Computed values

Formula & System & Method & Normal kinetic energy of the Si atom at 8.04 fs [eV] & Normal kinetic energy of the Si atom at 17.19 fs [eV] & Normal kinetic energy of the Si atom at 26.39 fs [eV] & Normal kinetic energy of the Si atom at 40.66 fs [eV] & Normal kinetic energy of the Si atom at 59.53 fs [eV] & Normal kinetic energy of the Si atom at 82.85 fs [eV] \\
\hline
bare Si(111), with adatoms and rest atoms (2×2) & recoil ejection of Si from the surface, single trajectory, 6.834 eV recoil of the topmost Si atom along the outward surface normal, 4 Si–Si bonds to the substrate, cell area 1.54 nm², T = 0 K & r²SCAN molecular dynamics & 5.83 & 4.09 & 2.69 & 1.49 & 0.89 & 0.55 \\